1. La3MoO6 [R-3]: r²SCAN ΔE_f -3.19 eV/atom
2. Sc2Fe3Rh [R-3m]: r²SCAN V/N 15.3 Å3/atom
3. ZrCO4 [I41/amd]: r²SCAN+rVV10 net magnetic moment μ 0.00 μB/atom
4. Ti3CoN [Pm-3m]: r²SCAN ΔE_f -0.88 eV/atom
5. Pt2ZrSe4 [P21/m]: r²SCAN+rVV10 V/N 22.0 Å3/atom
6. Co7NiSi16 (111) [Fm-3m], no spin: r²SCAN γ_surf 1.66 J/m^2
7. Y2TaS5 [Pnma]: r²SCAN+rVV10 (remark: the magnetic order is undecided) E(lowest non-FM order) − E(FM) 1.5 meV per magnetic atom
8. Ru2TeO6 [P42/mnm]: HSE maximum local magnetic moment 0.61 μ_B, saturation magnetisation μ_0M_s 0.00 T, E(lowest non-FM order) − E(FM) -27.4 meV per magnetic atom
9. Ti2GeO6 [P321]: r²SCAN+rVV10 calculated VBM–CBM gap 2.78 eV
10. Al4GeO8 [C2/m]: HSE net magnetic moment μ 0.00 μB/atom
11. Co2N [Cmmm], j: 0.44, double counting: fixed, bands: pbesol, kelvin: 600: PBEsol+DMFT at 600 K with J = 0.44 eV and a fixed double counting magnetic-ion contribution to the states at the poorer edge of the DMFT gap (0 if there is no gap or a wide band sets it) 0.00 %
12. Mn2Co [Imma]: r²SCAN theoretical density 7.43 g/cm³, ΔE vs. competing phases 120 meV atom⁻¹, atomization energy per atom 3.83 eV/atom, Fermi-level density of states 0.49 per eV per atom
13. Mn2CrSbS6 [P-1]: r²SCAN+rVV10 maximum local magnetic moment 3.98 μ_B, saturation magnetisation μ_0M_s 0.00 T, E(lowest non-FM order) − E(FM) -28 meV per magnetic atom
14. SrMnGa2O6 [P21/c]: r²SCAN+U (remark: the magnetic order is undecided) net magnetic moment μ 0.00 μB/atom
15. CrNb6O4 [I4mm]: r²SCAN incompressibility 200 GPa
16. ZnFeAuSe3 [P21]: r²SCAN+rVV10 maximum local magnetic moment 3.45 μ_B, saturation magnetisation μ_0M_s 0.00 T, E(lowest non-FM order) − E(FM) -285 meV per magnetic atom
17. Sr6Ni3O11 [Immm]: r²SCAN incompressibility 120 GPa
18. RbU2O6 [P4mm]: r²SCAN V/N 17.1 Å3/atom
19. Ni2O(AsO4) [C2/c]: r²SCAN+U shear modulus of elasticity 63 GPa, elastic modulus 159 GPa
20. La2SiN2S2 [P21]: r²SCAN+rVV10 theoretical density 4.87 g/cm³, ΔE vs. competing phases 218 meV atom⁻¹, atomization energy per atom 5.99 eV/atom
21. MgCu [Pm-3m]: r²SCAN ΔE_f -0.06 eV/atom
22. W3MnC4 [P-6m2]: GGA-PBEsol ΔE_f -0.09 eV/atom
23. Sc3Ni4Pd8In [I4/mmm], double counting: fixed, kelvin: 600: PBEsol+DMFT at 600 K with a fixed double counting magnetic-ion contribution to the states at the poorer edge of the DMFT gap (0 if there is no gap or a wide band sets it) 0.00 %
24. MoCrB4 [R3m]: r²SCAN shear modulus of elasticity 243 GPa, elastic modulus 575 GPa